| Compound | Space group | Theory | N(E) within ~0.4 eV of E_F [states/eV per atom] |
|---|---|---|---|
| monoclinic Pt4Pd3Au5 | Cm | hybrid DFT (HSE06) | 0.555 |